First-principles data

SrPtH4 in Immm by r2SCAN -> average volume per atom 12 Å3/atom
BaCdSbAs in Imm2, no. 44 by HSE06 with spin-orbit coupling -> CB-edge spin splitting Δc from HSE06 303 meV, bandgap calculated using HSE06 with SOC 0.25 eV, VB-edge spin splitting Δv from HSE06 240 meV, offset of the smallest direct gap above the band gap from the HSE06 hybrid functional with spin-orbit interaction 0.01 eV, valley splitting energy at the top of the valence band with the HSE06 hybrid functional 0.000 meV
cubic K₂LiAlF₆ in Fm3̄m, no. 225 by r2SCAN, of the electrons alone, at long wavelengths -> optical birefringence 0.000, refr. index 1.429; vs experiment: K2LiAlF6 (phase not stated): refractive index 1.391 (single crystal, at 589 nm, in the basal plane)
LiMgGa in Pnma, no. 62 by r2SCAN -> ΔHf -0.2 eV atom⁻¹